Calculated properties

Q: What does harmonic transition-state theory on optB88-vdW//rev-vdW-DF2 give for the formation of SiH3SiHSiH3* and H* from Si3H8* on the Ni/Si-terminated NiSi(111) slab with PF3 preadsorbed at a surface density of 2.6 nm⁻² (1.16 nm² cell) (remark: the same calculation in rev-vdW-DF2 missed its lab check on clean surfaces' barriers)?
A: The log10 of the backward rate constant in s⁻¹ (300 °C, per site at unit coverages) is -0.3.

Q: What does harmonic transition-state theory on RPBE//rev-vdW-DF2 give for the surface reaction Ti(NH2)(HI)I2_ads → Ti(NH2)I2_ads + HI_ads at the N/Ti-terminated (100) surface of TiN (remark: no saddle was found on the path)?
A: The log10 of the backward rate constant in s⁻¹ (300 °C, per site at unit coverages) is 12.1.

Task: estimate the harmonic transition-state theory on optB88-vdW//rev-vdW-DF2 result for the dissociation of adsorbed N2H4 into adsorbed NH2NH and H on F-precovered Mo(321) (10.8 F atoms per nm²) (1.11 nm² cell) (remark: the same calculation in rev-vdW-DF2 missed its lab check on clean surfaces' barriers).
Answer: log10 of the backward rate constant in s⁻¹ (300 °C, per site at unit coverages) 3.3

Q: What does harmonic transition-state theory on rev-vdW-DF2 give for the elementary step O3* → O2* + O* on the Ir(111) surface precovered by 2.5 Me-amd nm⁻² (1.61 nm² cell, Me-amd: N,N'-dimethylacetamidinate) (remark: this method missed its lab check on clean surfaces' barriers; an adsorbed state may be short-lived; no saddle was found on the path; may be too fast, as any rise to the separated fragments isn't counted)?
A: The log10 of the backward rate constant in s⁻¹ (300 °C, per site at unit coverages) is -5.3.

Q: What does harmonic transition-state theory on optB88-vdW//rev-vdW-DF2 give for SiHI3* → SiHI2* + I* on the Sc/Si-terminated ScSi(010) surface (lattice constants c < a < b) (remark: the same calculation in rev-vdW-DF2 missed its lab check on barriers; it probably has a faster way to split; no saddle, as the path falls straight to the products; a reactant or product has no intact minimum)?
A: The log10 of the backward rate constant in s⁻¹ (300 °C, per site at unit coverages) is 9.1.

Q: What does harmonic transition-state theory on rev-vdW-DF2 give for the surface reaction CCCHCHCC_ads → CHCHCC_ads + C2_ads at the Si/Ti-terminated (0001) surface of Ti5Si3 (remark: this method missed its lab check on barriers; the program warned about an electronic state; an adsorbed atom has sunk below the surface)?
A: The log10 of the backward rate constant in s⁻¹ (300 °C, per site at unit coverages) is -14.3.

Task: estimate the harmonic transition-state theory on rev-vdW-DF2 result for the loss of one H atom from adsorbed RhH(CO)4 to the Rh(111) surface, leaving Rh(CO)4* and H* (remark: this method missed its lab check on barriers; a ligand is bound by another atom than usual; it probably has a faster way to split).
Answer: log10 of the backward rate constant in s⁻¹ (300 °C, per site at unit coverages) 6.0

Q: What does harmonic transition-state theory on RPBE//rev-vdW-DF2 give for the reaction SiH3N(CH3)2* → N(CH3)2* + SiH3* on Si-terminated C54-TiSi2(111) precovered with 8.8 Si per nm² (1.36 nm² cell)?
A: The log10 of the backward rate constant in s⁻¹ (300 °C, per site at unit coverages) is 0.1 and the log10 of the reaction probability per collision from the gas (300 °C) is -13.5.

Q: What does harmonic transition-state theory on optB88-vdW//rev-vdW-DF2 give for Cl elimination from adsorbed SiHCl3 to adsorbed SiHCl2 on Si-terminated PtSi(011) (lattice axes b < a < c) carrying 5.1 F/nm² (1.58 nm² cell) (remark: the same calculation in rev-vdW-DF2 missed its lab check on clean surfaces' barriers; the surface itself rearranges; the layer rearranges into a higher form than its reference, and a lower one may exist)?
A: The log10 of the backward rate constant in s⁻¹ (300 °C, per site at unit coverages) is -1.8.

Task: estimate the harmonic transition-state theory on RPBE//rev-vdW-DF2 result for the reaction Hf(MeCp)2(NH)* → Hf(MeCp)(NH)* + (MeCp)* on Hf/N-terminated HfN(100).
Answer: log10 of the backward rate constant in s⁻¹ (300 °C, per site at unit coverages) 8.0

Task: estimate the harmonic transition-state theory on rev-vdW-DF2 result for the reaction Ru(EtCp)(dmpd)* → Ru(cyclo[C(CH2CH2)CHCHCHCH])(dmpd)* + H* on Ru(10-11) (dmpd: 2,4-dimethylpentadienyl) (remark: this method missed its lab check on barriers; an adsorbate's ring lies on the surface, and has nearly left its metal).
Answer: log10 of the backward rate constant in s⁻¹ (300 °C, per site at unit coverages) -24.7

Q: What does harmonic transition-state theory on r2SCAN+rVV10//rev-vdW-DF2 give for Cl transfer to the surface (SiH3Cl* → SiH3* + Cl*) on the Si-terminated (112) slab of tetragonal WSi2 with a preadsorbed O layer of 12.9 atoms nm⁻² (1.24 nm² cell) (remark: the same calculation in rev-vdW-DF2 missed its lab check on clean surfaces' barriers; the surface itself rearranges; may include a further rebuilding of the surface)?
A: The log10 of the backward rate constant in s⁻¹ (300 °C, per site at unit coverages) is -5.1 and the log10 of the reaction probability per collision from the gas (300 °C, if the layer doesn't block it) is -13.8.

Task: estimate the harmonic transition-state theory on r2SCAN+rVV10//rev-vdW-DF2 result for the reaction W(CO)4* → W(CO)3* + CO* on W(110) (remark: the same calculation in rev-vdW-DF2 missed its lab check on barriers).
Answer: log10 of the backward rate constant in s⁻¹ (300 °C, per site at unit coverages) 1.9

Task: estimate the harmonic transition-state theory on rev-vdW-DF2 result for the reaction Al(CH3)(Cp)* → Al(CH3)* + (Cp)* on Al-terminated NiAl(100) (remark: this method missed its lab check on barriers; no saddle, as the path falls straight to the products).
Answer: log10 of the backward rate constant in s⁻¹ (300 °C, per site at unit coverages) 2.0

Task: estimate the harmonic transition-state theory on RPBE//rev-vdW-DF2 result for the CH2CCH2–H bond-breaking step CH2CHCH2* → CH2CCH2* + H* on Ni-terminated δ-Ni2Si(100) (b < a < c) with 1.9 Cl nm⁻² preadsorbed (1.05 nm² cell) (remark: the layer rearranges into a higher form than its reference, and a lower one may exist).
Answer: log10 of the backward rate constant in s⁻¹ (300 °C, per site at unit coverages) 11.0

Q: What does harmonic transition-state theory on optB88-vdW//rev-vdW-DF2 give for the reaction AlH3(N(CH3)3)* → AlH3* + N(CH3)3* on Al/Cu-terminated θ-CuAl2(101) (remark: the same calculation in rev-vdW-DF2 missed its lab check on barriers; the barrier may be far too high, as the path may not begin at the reactant's lowest pose; it probably has a faster way to split)?
A: The log10 of the backward rate constant in s⁻¹ (300 °C, per site at unit coverages) is 7.6 and the log10 of the reaction probability per collision from the gas (300 °C) is -0.1.

Task: estimate the harmonic transition-state theory on rev-vdW-DF2 result for the reaction Mo(Cp)* + H* → Mo* + CpH* on Mo/N-terminated β-Mo2N(001) (remark: this method missed its lab check on barriers; only an estimate, as no saddle converged).
Answer: log10 of the backward rate constant in s⁻¹ (300 °C, per site at unit coverages) 5.6

Task: estimate the harmonic transition-state theory on r2SCAN+rVV10//rev-vdW-DF2 result for the reaction TaCp(NH)(CO)2* → TaCp(CO)2* + NH* on N-terminated ε-TaN(10-11) (remark: the same calculation in rev-vdW-DF2 missed its lab check on barriers; a pose with a barely broken bond is lower; the barrier may be far too high, as the path may not begin at the reactant's lowest pose; only an estimate, as no saddle converged).
Answer: log10 of the backward rate constant in s⁻¹ (300 °C, per site at unit coverages) 4.9